We ran PBEsol on r²SCAN geometries on the single Shockley stacking fault (1SSF) (4,2) on the (0001) plane of hexagonal silicon carbide (SiC) [P6$_{3}$mc] (6H polytype, Zhdanov notation read towards the Si face, free-electron concentration n = 10×10²⁰ cm⁻³) (remark: not checked against measurements) and found that its fault energy is -22.7 mJ/m².